GaBNSb [P3m1, trigonal] was studied in PET-OMAD-S (machine-learned potential), where its ΔE_f equals 0.0 eV atom⁻¹. A freestanding sheet of 3R-molybdenum diselenide (1-layer slab) was studied in PBE+D3(BJ), where its ΔE_f equals -0.6 eV atom⁻¹. Within PBE+D3(BJ), BiSb3Se3Te3 [Pm, monoclinic] is found to have a ΔE_f of -0.2 eV atom⁻¹. Within PET-OMat-S (machine-learned potential), ScInN2 [P2/m, monoclinic] is found to have a ΔE_f of -0.8 eV atom⁻¹. Within DFT (PBEsol), Al5InP3As3 [P1] (remark: doubtful: it includes the strain energy of another functional's geometry) is found to have a ΔE_f of -0.4 eV atom⁻¹. Sr2ZrTiO6 [Fm-3m, cubic] was studied in DFT (PBEsol), where its ΔE_f equals -3.3 eV atom⁻¹. Within PET-MAD-S 1.6 (machine-learned potential), Nb2MoN3 [Cmcm, orthorhombic] is found to have a ΔE_f of -1.0 eV atom⁻¹. HfZr3 [P63/mmc, hexagonal] was studied in DFT (PBE), where its ΔE_f equals 0.0 eV atom⁻¹. CoCu2 [I4/mmm, tetragonal] was studied in RPBE (remark: doubtful: it includes the strain energy of another functional's geometry), where its ΔE_f equals 0.1 eV atom⁻¹. GaAl2Sb3 [P3m1, trigonal] was studied in PBE+D3 (remark: doubtful: it includes the strain energy of another functional's geometry), where its ΔE_f equals -0.2 eV atom⁻¹. ε-Cu3Sn [Pmmn, orthorhombic] was studied in r2SCAN meta-GGA, where its ΔE_f equals 0.0 eV atom⁻¹. When it is measured, the formation enthalpy is -32.8 kJ/mol (orthorhombic Cu3Ti type). Within DFT (PBE), Ca3MgTe8 [R-3, rhombohedral] (remark: doubtful: it includes the strain energy of another functional's geometry) is found to have a ΔE_f of -0.9 eV atom⁻¹.